First-principles data

## MnBe₂F₆ in C2
r2SCAN+U results
highest magnetic moment on any atom: 4.11 Bohr magnetons
magnetization: 0.51 T
energy of the lowest non-ferromagnetic order relative to the ferromagnetic state: 0.0 meV per magnetic atom

## NbEuO₃ in Pm-3m
PBE results
highest magnetic moment on any atom: 6.79 Bohr magnetons
magnetization: 1.20 T
absolute value of the spin polarization at EF: 16 %
energy of the lowest non-ferromagnetic order relative to the ferromagnetic state: 2 meV per magnetic atom

## Zr2MnCo4Al in I41/amd
PBE results
highest magnetic moment on any atom: 3.36 Bohr magnetons
magnetization: 0.64 T
absolute value of the spin polarization at EF: 75 %
energy of the lowest non-ferromagnetic order relative to the ferromagnetic state: 64 meV per magnetic atom

## PdLa₆I₁₀ in P-3m1
r2SCAN+rVV10 results
remark: the magnetic order is undecided
highest magnetic moment on any atom: 0.37 Bohr magnetons
magnetization: 0.00 T
absolute value of the spin polarization at EF: 0.0 %
energy of the lowest non-ferromagnetic order relative to the ferromagnetic state: -1 meV per magnetic atom